DFT results

Formula & Symmetry & System & Theory & Result \\
\hline
ordered AlP0.6Sb0.4 & #44 & - & r2SCAN meta-GGA & hole effective mass (harmonic mean over directions) 0.331 mₑ \\
HfMnIrRh & #216 & (110) surface plane, 6.6-Å-thick slab & GGA-PBEsol & average distance from each atom to its closest neighbor 2.641 Å; slab thickness d between the centres of the outermost atoms 4.538 Å; minimum interatomic distance 2.593 Å \\
ordered AgCl0.5Br0.5 & #42 & - & HSEsol & calculated min. direct gap 2.582 eV \\
CaLa2Ag6 & #191 & - & r2SCAN meta-GGA & lattice constant a 8.284 Å; cell parameter along the c axis 3.683 Å; ρ_calc 7.322 g cm⁻³; average distance from each atom to its closest neighbor 2.937 Å; minimum interatomic distance 2.746 Å \\